V_O in a-In-Ga-Zn-O (In:Ga:Zn = 2:1:1) (sample #2, 171 atoms) was studied in r²SCAN (remark: a learned potential made the glass; not checked against measurements; corrected for the glass's own relaxation), where its activation energy for long-range migration out of the deepest trap site, charge +2 equals 1.25 eV.